With G0W0+BSE, we obtain for montroydite (mercury oxide) in Pnma, no. 62 a binding energy of the lowest direct exciton of 0.549 eV.

Calculations on LaNa₂AgI₆ in R3, no. 146 with HSE06+BSE (remark: doubtful) yield a binding energy of the lowest direct exciton of 0.724 eV, an energy of the lowest bright exciton of 3.282 eV and a refractive index at 589 nm with excitons of 2.283.

In experiments on YVO4 (I41/amd), the refractive index is 2.1 (tetragonal, single crystal, average index). With HSE06+BSE, we obtain for zircon-type yttrium orthovanadate a binding energy of the lowest direct exciton of 1.077 eV, an energy of the lowest bright exciton of 3.971 eV and a refractive index at 589 nm with excitons of 2.113.

In experiments on PbTiO3 (P4mm), the refractive index is 2.75 (tetragonal, at 589 nm). With HSE06+BSE, we obtain for tetragonal lead titanium oxide a binding energy of the lowest direct exciton of 0.478 eV and a refractive index at 589 nm with excitons of 2.543.

With HSE06+BSE, we obtain for hafnium germanate in C222₁, no. 20 a binding energy of the lowest direct exciton of 1.408 eV and a refractive index at 589 nm with excitons of 1.629.

With HSE06+BSE, we obtain for TaLu₂LiO₆ in P2₁/c, no. 14 (remark: doubtful) a binding energy of the lowest direct exciton of 0.924 eV, an energy of the lowest bright exciton of 5.100 eV and a refractive index at 589 nm with excitons of 2.140.

With HSE06+BSE, we obtain for aluminium sulphide in Imm2, no. 44 (fixed Al₂Se₃ cell) a binding energy of the lowest direct exciton of 0.485 eV and a refractive index at 589 nm with excitons of 2.254.

With HSE06+BSE, we obtain for MgK₂C₂O₆ in R-3m, no. 166 a binding energy of the lowest direct exciton of 2.638 eV and a refractive index at 589 nm with excitons of 1.648.